| Formula | Symmetry | Case | Functional | Remark | Result |
|---|---|---|---|---|---|
| FeNiB2 | Amm2 | - | GGA-PBE | - | DOS within ~0.2 eV of EF 0.383 states/eV per atom; mean Fermi speed 3.472 10⁵ m/s; spin polarization near the Fermi level 10.09 %; highest spin moment of any atom 1.208 μ_B |
| TaGe | F-43m | - | PBE+SOC | - | DOS within ~0.2 eV of EF 0.876 states/eV per atom; mean Fermi speed 3.445 10⁵ m/s |
| C15 Ir2Y | - | - | GGA-PBEsol | - | DOS within ~0.2 eV of EF 0.592 states/eV per atom |
| AlCr4GeC2 | P-6m2 | - | GGA-PBE | - | DOS within ~0.2 eV of EF 0.900 states/eV per atom |
| Pb2Fe | Pnnm | on the lattice of FeSb2 | GGA-PBEsol | - | DOS within ~0.2 eV of EF 0.594 states/eV per atom; spin polarization near the Fermi level 6.49 %; highest spin moment of any atom 0.148 μ_B |
| FeMnMo4B4 | P4/m | +1% biaxial strain in the (001) plane | GGA-PBEsol | - | DOS within ~0.2 eV of EF 0.482 states/eV per atom; spin polarization near the Fermi level -16.22 %; highest spin moment of any atom 1.865 μ_B; strain energy per atom 3.183 meV/atom; mean biaxial stress (tension positive) 5.002 GPa |
| MnCo4Ni3 | P-4m2 | +2% uniaxial strain along [001] | GGA-PBE | - | DOS within ~0.2 eV of EF 1.061 states/eV per atom; spin polarization near the Fermi level -55.93 %; highest spin moment of any atom 3.014 μ_B; strain energy per atom 2.159 meV/atom; uniaxial stress σ (positive in tension) 3.207 GPa |
| LaCa2CP | P4mm | at 2 GPa | r²SCAN | - | DOS within ~0.2 eV of EF 0.059 states/eV per atom |
| Pt3Gd | Pm-3m | - | DFT-LDA | - | DOS within ~0.2 eV of EF 0.661 states/eV per atom; mean Fermi speed 4.160 10⁵ m/s; spin polarization near the Fermi level -2.59 %; highest spin moment of any atom 6.986 μ_B |
| AuC6 | P6/mmm | at 6 GPa | GGA-PBE | - | DOS within ~0.2 eV of EF 0.156 states/eV per atom |
| TiHfN2 | P-6m2 | +2% uniaxial strain along [1-100] | GGA-PBEsol | - | DOS within ~0.2 eV of EF 0.261 states/eV per atom; strain energy per atom 5.790 meV/atom; uniaxial stress σ (positive in tension) 9.286 GPa |
| Mn2P | P-62m | spins ferromagnetic | GGA-PBE | doubtful: the average over energy may be far from the value at the Fermi level itself, and can even change the other way | DOS within ~0.2 eV of EF 0.857 states/eV per atom |
| 211 MAX phase AlNb2C | - | -2% biaxial strain in the (11-20) plane | GGA-PBE | - | DOS within ~0.2 eV of EF 0.394 states/eV per atom; strain energy per atom 12.74 meV/atom; mean biaxial stress (tension positive) -7.129 GPa |
| MoVC | P3m1 | +1% biaxial strain in the (11-20) plane | GGA-PBE | - | DOS within ~0.2 eV of EF 0.507 states/eV per atom; mean Fermi speed 4.449 10⁵ m/s; strain energy per atom 3.812 meV/atom; mean biaxial stress (tension positive) 5.197 GPa |
| Al2AsN | P4/mmm | - | PBE+D3(BJ) | - | DOS within ~0.2 eV of EF 0.178 states/eV per atom; mean Fermi speed 3.738 10⁵ m/s |
| Pb2NbSnO6 | P4/mmm | - | rSCAN | - | DOS within ~0.2 eV of EF 0.360 states/eV per atom |